MgSnF6 (Fm-3m), at 8 GPa | PBEsol | average volume per atom: 14.2 A^3/atom
orthorhombic NaK2H2F (No. 63) | PBEsol | longitudinal sound speed in the polycrystalline material: 4.779 km s⁻¹ | polycrystalline transverse sound velocity: 2.838 km s⁻¹ | θD from elastic constants: 356.1 K
layered lithium niobite | HSE06 | theoretical minimum direct energy gap: 2.408 eV
tetragonal ordered GaP0.2As0.8 (No. 82) | HISS | polycrystalline transverse sound velocity: 3.267 km s⁻¹ | θD from elastic constants: 385.0 K
tetragonal LiRbSe (No. 129) | HSE06 | average volume per atom: 26.6 A^3/atom
cubic KNaSe (No. 216) | PBEsol | theoretical energy gap: 2.03 eV
Mg2Pb3S3Se2 (R-3m), -1% biaxial strain in the (10-10) plane | PBEsol | softest optical mode frequency at q = 0 (negative if unstable): 37.17 cm⁻¹
orthorhombic ordered In0.2Ga0.8P (No. 44) | PET-OMat-S (machine-learned potential) | θD from elastic constants: 381.8 K
trigonal AuSbAs (No. 156) | PET-OMAD-S (machine-learned potential) | enthalpy of formation: 0.01 eV per atom
Y4AuZn (P4/mmm) | WC | enthalpy of formation: -0.38 eV per atom
monoclinic GaIn3TeSeS2 (No. 6) | r²SCAN | static εr: 16.1
C2N2 (Pbca), at 4 GPa | HSE06+D3 | theoretical minimum direct energy gap: 5.431 eV